rVV10 gives a sheet of bismuth telluroiodide (BiTeI) [P6₃mc] (1-layer-thick film) (remark: doubtful) an ionization potential of 5.7 eV.